| Formula | Symmetry | Case | Method | Remark | Isotropic component of the ¹⁷⁷Hf hyperfine tensor [MHz] | ¹⁷⁷Hf dipolar HFC A_dip (A∥ = A_iso + 2A_dip) [MHz] |
|---|---|---|---|---|---|---|
| HfSiO4 | I41/amd | vacancy of Si, charge -3, spin 1/2, about Cs symmetry, nucleus: Hf with 8 O at 1.91 to 2.35 Å, 4.5 Å from the atom with the most spin | r2SCAN on HSE06 geometries | this charge is never the stable one; the isotropic part lacks core polarization | 6.34 | 0.68 |
| monoclinic HZO | Pc, No. 7 | C dopant on an O site, polar orthorhombic phase, Hf and Zr in alternate (001) planes, charge -1, spin 1/2, on the O site with 2 Hf and 2 Zr at a mean 2.19 Å, about C1 symmetry, nucleus: Hf with 7 O at 2.04 to 2.25 Å, 4.23 Å from the atom with the most spin | HSE06 | this charge is never the stable one; the isotropic part lacks core polarization | 9.82 | 0.61 |
| monoclinic HfO2 | P21/c | In on Hf's site next to a vacancy of O, charge +2, spin 1/2, on the O site with 3 Hf at a mean 2.08 Å, about C1 symmetry, nucleus: Hf with 7 O at 2.03 to 2.23 Å, 2.19 Å from the atom with the most spin | r2SCAN on HSE06 geometries | the isotropic part lacks core polarization | -13.2 | 0.34 |